We ran PBEsol on the (001) surface of BaCu2Se2 (Pnma) (5.3 Å film) and found that its E_surf is 0.7 J m⁻².